First-principles data

Formula; Symmetry; Case; Method; Remark; Result
Sc(CH3CH(CH2)CH3)Br2 adsorbed on Al/Sc-terminated Al3Sc(111); -; -; rev-vdW-DF2; -; "largest Sc-C bond length inside the adsorbate 2.66 Å; length of the longest C-C bond within the adsorbed species 1.54 Å; r(Sc–H) within the adsorbate 2.21 Å"
amorphous In-Ga-Zn oxide (In:Ga:Zn = 1:1:4); -; "O atom (bonded to 4 Zn; to 3 Zn without the defect; 3.60 Å from the defect) at an O vacancy holding two H (charge 0; as two H on metals; the missing O was bonded to 4 Zn; nearest metals Zn at 1.9 Å, Zn at 2.0 Å, Zn at 2.1 Å, Zn at 2.1 Å and Zn at 3.7 Å)"; DFT-r2SCAN; "such values missed their lab check; a learned potential made the glass; includes a lasting rearrangement of the glass; the sign means little, as η is near 1"; "¹⁷O quadrupole coupling C_Q (eQV_zz/h) 1.74 MHz; asymmetry parameter η of the electric field gradient tensor 0.97"
the reaction Si2H6* + Cl* → SiH3SiH2* + HCl* on Co/Si-terminated CoSi(100); -; -; r2SCAN+rVV10//rev-vdW-DF2; "not checked against measurements; the slab's lower magnetic state isn't used"; reaction energy at infinite separation of the adsorbed species 0.45 eV
yttrium-doped wurtzite Ga0.75Sc0.25N (2.08% of cation sites); -; zero external stress, random alloy modelled by one Ga35Sc12YN48 SQS; DFT-r2SCAN; not checked against measurements; "unit-cell parameter a 3.286 Å; lattice parameter c 5.217 Å"
Cu2O(100) with 5.6 bridging OH per 100 Å² (model for the native oxide on copper); -; "reaction SiMe3(NMe2) → SiMe3* + NMe2* (with further changes of bonds; SiMe3(NMe2) = (dimethylamino)trimethylsilane), lateral cell area: 1.43 nm²"; rev-vdW-DF2//r2SCAN+rVV10; r2SCAN+rVV10 missed its lab check on barriers; "Ea from the adsorbed state 1.56 eV; transition-state level, with the zero of energy at the separated reactants 0.73 eV"
non-crystalline SiO2 with 4.1 surface OH groups per square nanometer; -; "reaction [C8H11O2Si]* + Ru(tmm)(CO)3 → [C8H11O2Si]Ru(tmm)(CO)2* + CO (Ru(tmm)(CO)3 = tricarbonyl(trimethylenemethane)ruthenium) at a full inhibitor layer of trimethoxy(phenyl)silane (bound by SiPh(OMe)3 + H* → SiC8H11O2* + CH4O; 2.1 per nm²), lateral cell area: 1.45 nm²"; r2SCAN+rVV10; "an unconfirmed saddle; one patch of a glass that a learned potential made; the slab has a lower form"; "reacting Ru···O separation at the transition state 2.73 Å; reacting Ru···C separation at the transition state 2.86 Å"
reaction H3PO4 + SiF(OH)3 → H2O + SiF(OH)2(OP(O)(OH)2) in water; -; 1 mol dm⁻³ in pure water, undissociated forms, no explicit solvent; ωB97M-V/C-PCM//B3LYP-D4; checked against only a few measurements; ΔG_rxn at 25 °C 14.5 kJ mol⁻¹
the (20-23) twin boundary in WC-type TaN; -; -; DFT-PBEsol; "not checked against measurements; a lower structure may exist; the cut leaves faces that lie above the crystal's plain ones"; work of separation into two free surfaces 4.58 J m-2
zinc blende GaAs; -; point defect W(Ga), defect charge +1, spin moment 2 μB, concentration 1·10²⁰ cm⁻³, RTA solution at T = 300 K, neglecting scattering by free electrons and holes; r2SCAN + T-matrix and Boltzmann transport; "this method missed its lab check on dopants that give free carriers; the defect's scattering is probably a little low; leaves out scattering by the defect's spin or reorientation"; "frequency up to which the spectral thermal conductivity integrates to 50% of κ_lat 1.5 THz; MFP at the 50% point of the phonon thermal conductivity accumulation function 150 nm"
Ti_i in amorphous Ti47N33O20; -; largest interstitial voids as initial sites, relaxed, arithmetic mean over sites; DFT-r2SCAN; "not checked against measurements; a learned potential made the glass"; solution energy relative to bulk Ti -0.82 eV
gas-phase reaction MoCpEt(CO)3 + NH3 → MoCp(NH2)(CO)3 + C2H6; -; -; PBE0-D3(BJ); -; "magnitude of the imaginary frequency at the transition state 1478 cm-1; d(N-H) of the breaking bond in the transition state 1.354 Å; d(Mo-C) of the breaking bond in the transition state 2.362 Å; forming C-H bond length in the transition state 1.374 Å; forming Mo-N bond length in the transition state 2.174 Å"
Nb5N6; P6_3/mcm, no. 193; r2SCAN-optimized geometry; r2SCAN+SOC; -; "ballistic conductance per unit area across the (0001) plane 0.445 ×10¹⁵ S/m²; ballistic conductance per unit area across the (10-10) plane 0.358 ×10¹⁵ S/m²; ballistic conductance per unit area across the (11-20) plane 0.358 ×10¹⁵ S/m²; ballistic conductance per unit area across the (10-11) plane 0.393 ×10¹⁵ S/m²"
Ni3Al; Pm-3m, no. 221; B at a vacancy trap on the Ni sublattice; RPBE on rescaled r2SCAN geometries; "not checked against measurements; run without spin, though r2SCAN would give the crystal moments"; "log₁₀ cv for 50% B trapping at 100 °C (cv in vacancies per host atom) -4.8; log₁₀ cv for 50% B trapping at 400 °C (cv in vacancies per host atom) -3.2; log₁₀ cv for 50% B trapping at 800 °C (cv in vacancies per host atom) -2.5"
gaseous CaF⁺; -; singlet, cation of: calcium monofluoride; ωB97X-D3(BJ); -; "zero-point vibrational energy 0.042 eV; vibrational wavenumber in the harmonic approximation 684 cm-1"
gas-phase dissociation SiI(OMe)2 → Si(OMe)2 + I; -; -; CCSD(T)//ωB97X-D3(BJ); not checked against measurements; bond dissociation energy (BDE) at 0 K 1.21 eV
wurtzite ZnO; -; S(O)-H(i) complex, charge +1, Cs symmetry, local vibrational mode: the 2nd highest of 4 found about its light atoms, a bend or wag of H across its bond to O; HSE06 at r2SCAN's lattice; further local modes may be missing; mode frequency (harmonic) 907 cm-1
amorphous silicon nitride with 20 at.% incorporated H (SiN:H, simulated as Si44N62H26); -; reaction Si-N + H2S → Si-SH + H-N of one molecule with one Si-N bond, for the bond with the lowest-lying transition state identified; rev-vdW-DF2 on r2SCAN+rVV10 geometries; "barely checked against measurements; the glass is a bond-switching model; probably about 0.2 eV too low, to judge by coupled cluster on molecules"; Ea (from the molecule's lowest state next to the bond) 0.16 eV
5-layer stack of BN in Ab Ba Ac Ba Ab stacking; -; stacking listed bottom to top, anions in uppercase; r2SCAN+rVV10; not checked against measurements; "⟨φ⟩_2 − ⟨φ⟩_1 (layer averages of the electrostatic potential at the atoms, numbered from the lowest layer) 27.0 mV; charge transfer (CT) in electrons from lower layer 1 to upper layer 2 -0.15 ×10¹² cm⁻²; ⟨φ⟩_3 − ⟨φ⟩_2 (layer averages of the electrostatic potential at the atoms, numbered from the lowest layer) 118.9 mV; charge transfer (CT) in electrons from lower layer 2 to upper layer 3 -3.25 ×10¹² cm⁻²; ⟨φ⟩_4 − ⟨φ⟩_3 (layer averages of the electrostatic potential at the atoms, numbered from the lowest layer) -118.9 mV; charge transfer (CT) in electrons from lower layer 3 to upper layer 4 3.25 ×10¹² cm⁻²"
GeAsSe; Pnna, no. 52; point defect B(Se), best-case growth conditions for incorporation, μ_B = -0.23 eV and μ_Se = -0.5 eV with the elemental standard states as zero; r2SCAN+rVV10 with HSE06 band edges; not checked against measurements; "E_f(q = +1, EF = E_VBM) 2.57 eV; E_f(q = 0, EF = E_VBM) 2.93 eV; E_f(q = -1, EF = E_VBM) 4.16 eV; E_f(q = -2, EF = E_VBM) 6.13 eV; E_f(q = -3, EF = E_VBM) 8.35 eV; midgap formation energy 2.93 eV"
β-Si3N4(0001) with 6.0 NH2 and 6.0 NH per nm²; -; "etch step (*N)2GeF2 + H2O(g) → (*N)GeF2(OH) + *NH (H2O breaking the Ge-N back bond; once the site has reacted with 1 HF; Ge in place of the reacting Si atom; the site also has a dative bond to *NH2), 1.50 nm² cell"; r2SCAN+rVV10; -; "energy of the highest occupied state of the initial slab, referenced to vacuum -4.73 eV; lowest unoccupied orbital energy of the initial slab on the absolute vacuum scale -0.80 eV; change in outward dipole moment per cell from the initial surface to the transition state -0.06 e Å"
low-density a-InGaZnO4 (ρ = 5.24 g/cm³); -; O atom (of those within 4 Å) whose 1s level changes most at interstitial H (charge -1); LAK ΔSCF on r2SCAN geometries; "not checked against measurements; a learned potential made the glass; without the cell's charged background, about 0.2 eV higher per unit of positive charge; some sites aren't minima in HSE06; some sites include a lasting rearrangement of the glass; most sites probably have a lower form"; "O 1s ⟨ΔEb⟩ over the 4 sites with bonds to 1 In, 1 Ga and 1 Zn (zero at the mean O binding energy of the film without defects) -0.42 eV; O 1s ⟨ΔEb⟩ over the 3 sites with bonds to 1 In, 1 Ga and 2 Zn (zero at the mean O binding energy of the film without defects) -0.30 eV"
otherwise clean Si(001)-2×1; -; reaction F* + H* → HF(g) (recombinative desorption) at neighbouring atoms of two dimers in one row (Si-F and Si-H), 2.36 nm² cell; transition-state theory on r2SCAN+rVV10; "this method missed its lab check on barriers; the products lie above the transition state"; "log10(k/s⁻¹) at 400 °C -8.1; log10(k/s⁻¹) at 600 °C -3.2; log10(k/s⁻¹) at 800 °C -0.2; log10(k/s⁻¹) at 1000 °C 1.9"
bare AlN(10-10) slab; -; etch step F2(g) → F (on 1 Al) + F (on 1 N) (F2 breaking its F-F bond), periodic slab with a lateral area of 0.93 nm²; r2SCAN+rVV10; -; ΔE_ZPE for forming the product from the separated reactants 0.04 eV
the gas-phase dissociative electron attachment e⁻ + SiBr(OMe)2 → Si(OMe)2 + Br⁻; -; -; PBE0-D3(BJ)//ωB97X-D3(BJ); not checked against measurements; minimum energy thermochemically required for the reaction at 0 K -1.03 eV